{"compound": "monoclinic Mg4ZnCd2O7", "space_group": "Cm, no. 8", "method": "HSE03", "remark": "doubtful: it includes the strain energy of another functional's geometry", "mixing enthalpy with respect to C2/m Mg4Zn3O7 and C2/m Mg4Cd3O7 [meV per atom]": 18.48}
{"compound": "monoclinic Mg4Zn2CdO7", "space_group": "C2/m, no. 12", "method": "PBEsol", "remark": "doubtful: it includes the strain energy of another functional's geometry", "mixing enthalpy with respect to C2/m Mg4Zn3O7 and C2/m Mg4Cd3O7 [meV per atom]": 18.91}